According to PBEsol, the Pt/Co2/Ir1/Au1 stack under −2.5% strain has a strain energy per unit area of the magnetic layer and its cap of 1.49 J m-2.
At the PBEsol level, Rh/Co3/Rh1/Zn1 at +2% strain shows a strain energy per unit area of the magnetic layer and its cap of 2.12 J m-2.
According to PBEsol, the Pt/Co3/Ag1 heterostructure has a strain energy per unit area of the magnetic layer and its cap of 2.50 J m-2.
At the PBEsol level, the +0.5%-strained Ru/Co3/Cu1 heterostructure shows a strain energy per unit area of the magnetic layer and its cap of 2.03 J m-2.
At the PBEsol level, Ir/Co2/Os1/Ag2 at +0.5% strain shows a strain energy per unit area of the magnetic layer and its cap of 1.65 J m-2.